According to DFT (r2SCAN), LaPt4CuGa2 [R-3m] has an occupation n_5d per La atom of 2.0, an occupied La 5d band centre relative to EF of -2.29 eV, an occupation n_4f per La atom of 0.2, an occupied La 4f band centre relative to EF of -1.74 eV, an occupation n_5d per Pt atom of 9.0 and an occupied Pt 5d band centre relative to EF of -3.37 eV.
According to DFT (r2SCAN), CeNi2Sn2 [I4/mmm] has an occupation n_5s per Sn atom of 1.4, an occupied Sn 5s band centre relative to EF of -7.85 eV, an occupation n_5p per Sn atom of 3.0 and an occupied Sn 5p band centre relative to EF of -2.90 eV.
According to r²SCAN+rVV10, C9H6FNO3S [P-1] has an occupation n_2p per C atom of 2.8, an occupied C 2p band centre relative to the VBM of -4.41 eV, an occupation n_1s per H atom of 0.7, an occupied H 1s band centre relative to the VBM of -5.50 eV, an occupation n_2p per O atom of 4.5 and an occupied O 2p band centre relative to the VBM of -4.70 eV.
At the DFT (r2SCAN) level, Zr2ZnGa2 [Fdd2] shows an occupation n_4p per Ga atom of 2.6 and an occupied Ga 4p band centre relative to EF of -2.75 eV.
According to r²SCAN+rVV10, SrBi2SnS6 [R3] has an occupation n_6s per Bi atom of 2.0, an occupied Bi 6s band centre relative to the VBM of -10.05 eV, an occupation n_6p per Bi atom of 2.1, an occupation n_5s per Sn atom of 1.2, an occupied Sn 5s band centre relative to the VBM of -8.18 eV and an occupation n_5p per Sn atom of 1.9.
According to DFT (r2SCAN), Zr2CrNiIr2Al2 [P-4m2] has an occupation n_4d per Zr atom of 3.2, an occupied Zr 4d band centre relative to EF of -3.16 eV, an occupation n_3d per Cr atom of 5.0, an occupied Cr 3d band centre relative to EF of -2.47 eV, an occupation n_3d per Ni atom of 8.8 and an occupied Ni 3d band centre relative to EF of -2.46 eV.
According to DFT (r2SCAN), Sr2CuNSe [P4/mmm] has an occupation n_3d per Cu atom of 9.6, an occupied Cu 3d band centre relative to the VBM of -3.11 eV, an occupation n_2p per N atom of 4.8, an occupied N 2p band centre relative to the VBM of -2.93 eV, an occupation n_4p per Se atom of 5.4 and an occupied Se 4p band centre relative to the VBM of -3.32 eV.
At the r²SCAN+U level, CeBr2Cl [P21/m] shows an occupation n_5d per Ce atom of 1.6, an occupation n_4f per Ce atom of 1.2, an occupied Ce 4f band centre relative to the VBM of -0.17 eV, an occupation n_4p per Br atom of 5.3, an occupied Br 4p band centre relative to the VBM of -2.10 eV and an occupation n_3p per Cl atom of 5.4.
At the r²SCAN+rVV10 level, La6RhCl11 [C2/m] shows an occupation n_3p per Cl atom of 5.4 and an occupied Cl 3p band centre relative to the VBM of -5.61 eV.
At the DFT (r2SCAN) level, HoGa3 [Pm-3m] shows an occupation n_5d per Ho atom of 2.5, an occupied Ho 5d band centre relative to EF of -2.77 eV, an occupation n_4s per Ga atom of 1.1, an occupied Ga 4s band centre relative to EF of -6.12 eV, an occupation n_4p per Ga atom of 1.9 and an occupied Ga 4p band centre relative to EF of -3.32 eV.
According to r²SCAN+U, ZnMnWO6 [P42nm] has an occupation n_2p per O atom of 5.0 and an occupied O 2p band centre relative to the VBM of -3.11 eV.
According to r²SCAN+rVV10, C6H5FN2O [P21/c] has an occupation n_2p per C atom of 2.7, an occupied C 2p band centre relative to the VBM of -5.28 eV, an occupation n_1s per H atom of 0.6, an occupied H 1s band centre relative to the VBM of -6.27 eV, an occupation n_2p per O atom of 4.5 and an occupied O 2p band centre relative to the VBM of -4.45 eV.